Computed values

crystal	symmetry	system	functional	theoretical band gap [eV]
Hg4CoY5	P4/mmm, #123	at a pressure of 1 GPa	HSE03	0.0
Pt3Co2Rh2Ir	Fmmm, #69	at the lattice parameters of IrRh2Co2Ni3	PBEsol+DMFT	0.0
Zr2SrBaO6	Amm2, #38	biaxially strained by +2% in the (100) plane, cell otherwise fixed	HSE06@PBE	5.2
HgCu2SiSSe3	Cm, #8	-	LMBJ	0.6
In2O	-	freestanding sheet	HSE06 hybrid DFT	0.0
Cl	Cmce, #64	-	HSE06+D3	4.4
SnCd4Se2Te3	Imm2, #44	-	r2SCAN meta-GGA	0.0
ZrMgNa2SeS3	C2/m, #12	C2/m site ordering, fraction of unlike pairs = 50%	HSE12s	1.9
InPF6	R-3, #148	-	HSE06 hybrid DFT	6.0
Zn3SSe2	P3m1, #156	-	GW (G₀W₀@r2SCAN)	2.7
AlPd7	Fm-3m, #225	-	rev-vdW-DF2	0.0
BiSb3S2Se2Te2	Pm	-3.6% uniaxial strain along [100], other dimensions held	HSE06+D3	0.6